Simulation summary

formula, space group, case, method, computed E_g [eV]
CaHfIr, P4/nmm, "(100) surface, 4.5 Å film", r²SCAN+SOC, 0.00